Simulation summary

the aqueous cleavage of the Si-F bond of Si(OH)F2-F by OH⁻, 3 further explicit waters, etchant at 1 mol/L, associative path | LC-ωPBE-D3(BJ)/SMD//B3LYP-D4 (remark: this method missed its lab check) | ΔG of the reactant complex vs. separated reactants (25 °C): -44.1 kJ mol⁻¹ | free energy of TS1 with respect to the isolated reactants at 25 °C (Si–O formation with 2 H transfers): 2.2 kJ mol⁻¹ | ΔG of the adduct intermediate with respect to the separate reactants at 25 °C: -72.1 kJ mol⁻¹ | ΔG$_{TS2}$ relative to the free reactants (Si-F breaking, T = 25 °C): -35.5 kJ mol⁻¹ | product-complex free energy at 25 °C, referenced to the free reactants: -60.7 kJ mol⁻¹
the aqueous cleavage of the Si-O bond of Si(NHSiH3)2(OH)-OSiH3 (a cluster model of silicon oxynitride) by HF, 3 further explicit waters, etchant at 1 mol/L, associative path | LC-ωPBE-D3(BJ)/SMD//B3LYP-D4 (remark: this method missed its lab check) | ΔG of the reactant complex vs. separated reactants (25 °C): 32.5 kJ mol⁻¹ | free energy of TS1 with respect to the isolated reactants at 25 °C (Si–F formation with 2 H transfers): 55.0 kJ mol⁻¹ | ΔG of the first intermediate (adduct) vs. separated reactants at 25 °C: 46.1 kJ mol⁻¹ | Gibbs free energy of the second intermediate (adduct) relative to the separated reactants at 25 °C: 42.7 kJ mol⁻¹ | ΔG(TS3, Si–O cleavage) vs. separated reactants at 25 °C: 48.2 kJ mol⁻¹ | product-complex free energy at 25 °C, referenced to the free reactants: 20.7 kJ mol⁻¹
Si-N cleavage reaction in the SiN_x wet etch by aqueous H$_3$PO$_4$ (model cluster Si(NH$_2$)(OH)$_2$-NH$_2$), 1 M etchant, 3 more waters treated explicitly, associative channel | LC-ωPBE-D3(BJ)/SMD//B3LYP-D4 (remark: this method missed its lab check) | ΔG of the reactant complex vs. separated reactants (25 °C): -18.9 kJ mol⁻¹ | first transition-state free energy referenced to the reactants at infinite separation (silicon–oxygen bond formation, 25 °C): 1.8 kJ mol⁻¹ | ΔG of the first intermediate (adduct) vs. separated reactants at 25 °C: -36.4 kJ mol⁻¹ | TS2 free energy vs. free reactants (2 H transfers, 25 °C): -18.9 kJ mol⁻¹ | Gibbs free energy of the second intermediate (adduct) relative to the separated reactants at 25 °C: -70.7 kJ mol⁻¹ | ΔG(TS3, Si–N cleavage) vs. separated reactants at 25 °C: -30.4 kJ mol⁻¹
the aqueous cleavage of the Si-O bond of SiF3-OSi(CH3)3 (a cluster model of a silylated oxide or low-k film) by HF2⁻, 3 further explicit waters, etchant at 1 mol/L, associative path | ωB97M-V/SMD//B3LYP-D4 (remark: this method missed its lab check) | ΔG of the reactant complex vs. separated reactants (25 °C): 29.8 kJ mol⁻¹ | ΔG of the first intermediate (adduct) vs. separated reactants at 25 °C: -11.3 kJ mol⁻¹ | Gibbs free energy of TS2 (Si–F bond formation and 4 H transfers) relative to the separated reactants at 25 °C: 14.5 kJ mol⁻¹ | Gibbs free energy of the second intermediate (adduct) relative to the separated reactants at 25 °C: -33.5 kJ mol⁻¹ | ΔG(TS3, Si–O cleavage) vs. separated reactants at 25 °C: -6.9 kJ mol⁻¹ | product-complex free energy at 25 °C, referenced to the free reactants: -29.5 kJ mol⁻¹
aqueous-phase hydrolysis of the Ge-Si linkage by water in the Ge(GeH$_3$)(SiH$_3$)(OH)-SiH$_3$ cluster representing SiGe, microsolvated by 3 additional waters, in pure water, direct adduct-free channel | ωB97M-V/SMD//B3LYP-D4 (remark: this method missed its lab check) | ΔG of the reactant complex vs. separated reactants (25 °C): 14.6 kJ mol⁻¹ | G(TS) − G(separated reactants) at 25 °C for forming Ge-O, breaking Ge-Si and transferring H: 165.8 kJ mol⁻¹ | product-complex free energy at 25 °C, referenced to the free reactants: -0.2 kJ mol⁻¹
aqueous cleavage of the B-O bond of [B(OH)F2-OSiH3]⁻ (a cluster model of borosilicate glass) by HF, 1 M etchant, +3 explicit H2O, dissociative route | DLPNO-CCSD(T)/CBS//B3LYP-D4 plus ωB97M-V/SMD solvation (remark: this method missed its lab check) | ΔG of the reactant complex vs. separated reactants (25 °C): 15.5 kJ mol⁻¹ | Gibbs energy of the first transition state relative to the separated reactants (B-O breaks and H transfer, 25 °C): 73.4 kJ/mol | Gibbs energy of the reaction intermediate referenced to the infinitely separated reactants (after bond scission, with no group in its place, 25 °C): 67.3 kJ mol⁻¹ | product-complex free energy at 25 °C, referenced to the free reactants: 0.8 kJ mol⁻¹
scission of the Si-N bond of Si(OH)$_3$-N(SiH$_3$)$_2$ (a Si3N4 model cluster) by HF$_2$⁻ in aqueous solution, 1 M etchant, 3 more waters treated explicitly, associative channel | DLPNO-CCSD(T)/CBS//B3LYP-D4 plus ωB97M-V/SMD solvation (remark: this method missed its lab check) | ΔG of the reactant complex vs. separated reactants (25 °C): 13.9 kJ mol⁻¹ | first transition-state free energy referenced to the reactants at infinite separation (silicon–fluorine bond formation, 25 °C): 58.3 kJ mol⁻¹ | ΔG of the first intermediate (adduct) vs. separated reactants at 25 °C: 30.8 kJ mol⁻¹ | ΔG of TS2 vs. separated reactants (H transfer, 25 °C): 75.5 kJ mol⁻¹ | Gibbs free energy of the second intermediate (adduct) relative to the separated reactants at 25 °C: 24.5 kJ mol⁻¹ | ΔG(TS3, Si–N cleavage) vs. separated reactants at 25 °C: 26.5 kJ mol⁻¹
Si-N cleavage reaction in the SiN_x wet etch by aqueous H$_3$PO$_4$ (model cluster Si(NH$_2$)$_3$-NHSi(NH$_2$)$_3$), 1 M etchant, 3 more waters treated explicitly, associative channel | r2SCAN-D4/SMD//B3LYP-D4 (remark: this method missed its lab check) | ΔG of the reactant complex vs. separated reactants (25 °C): -36.5 kJ mol⁻¹ | first transition-state free energy referenced to the reactants at infinite separation (silicon–oxygen bond formation, 25 °C): -12.5 kJ mol⁻¹ | ΔG of the first intermediate (adduct) vs. separated reactants at 25 °C: -73.8 kJ mol⁻¹ | ΔG of TS2 vs. separated reactants (H transfer, 25 °C): -46.8 kJ mol⁻¹ | Gibbs free energy of the second intermediate (adduct) relative to the separated reactants at 25 °C: -67.8 kJ mol⁻¹ | ΔG(TS3, Si–N cleavage) vs. separated reactants at 25 °C: -55.8 kJ mol⁻¹